r2SCAN on PBEsol geometries predicts that randomly placed Al vacancies in PtAl (P213) (6.2 per 100 lattice sites, or 12% of the Al sites) has a density of states at the Fermi level of 0.34 states/(eV atom). PBEsol predicts that a-Ta30Ti45N25 (rapidly cooled from the liquid state) (remark: one sample is partly crystalline; a learned potential made the glass) has a density of states at the Fermi level of 0.73 states/(eV atom). PBEsol on rescaled r2SCAN geometries predicts that a freestanding 1.13 nm (110) film of CuAl2 (I4/mcm, #140) (11 atomic planes, both surfaces ending in Al 0.77 Å above the adjacent Cu plane as cut) has a density of states at the Fermi level of 0.347 states/(eV atom). r2SCAN predicts that a freestanding 4 nm (111) film of Ir (Fm-3m, #225) (18-layer slab) (remark: a lower magnetic state may have been missed) has a density of states at the Fermi level of 0.970 states/(eV atom). PBEsol predicts that O atoms randomly occupying interstitial sites in Al3Nb (I4/mmm, #139) (tetragonal D022, 6.2 defects for every 100 host lattice sites) has a density of states at the Fermi level of 0.11 states/(eV atom). LDA on PBEsol geometries gives a-Ru80Al20 (rapidly cooled from the liquid state) (remark: one sample is partly crystalline; a learned potential made the glass) a density of states at the Fermi level of 0.90 states/(eV atom). PBEsol on rescaled r2SCAN geometries predicts that a freestanding 0.62 nm (111) film of Cu (Fm-3m, #225) (3 atomic layers thick, top surface covered by an ordered oxygen overlayer at 9 atoms nm⁻²) (remark: functionals differ widely on its moments) has an electronic density of states D(E_F) per atom of the conducting material of 0.741 states/(eV atom). r2SCAN gives a freestanding 2.38 nm (0001) film of Os (P63/mmc, #194) (11-layer slab) a density of states at the Fermi level of 0.669 states/(eV atom). LDA on PBEsol geometries gives randomly placed Ir atoms on Si sites in IrSi (Pnma) (6.0 per 100 lattice sites, or 12% of the Si sites) (remark: a cell changed shape, which a film might not allow) a density of states at the Fermi level of 0.44 states/(eV atom). PBEsol on rescaled r2SCAN geometries gives a free-standing 2.33 nm thick (110) film of IrAl (Pm-3m) (11 atomic layers) a density of states at the Fermi level of 0.238 states/(eV atom). PBEsol + non-self-consistent spin-orbit coupling on rescaled r2SCAN geometries gives an unsupported nanowire of diameter 0.62 nm with its axis along [100], made of Mo (Im-3m, #229) (6 atoms per unit cell) a density of states at the Fermi level of 0.981 states/(eV atom). r2SCAN on rescaled PBEsol geometries predicts that a freestanding 1 nm (110) film of CoAl (Pm-3m, #221) (5-layer slab) has a density of states at the Fermi level of 0.620 states/(eV atom).